DFT results

compound, space group, system, method, net spin moment of the cell [μB], largest spin moment on one atom [μB]
PbCo2F6, P-31m, "neutral Co interstitial, 27-atom cell", DFT-PBEsol, 19, 2.445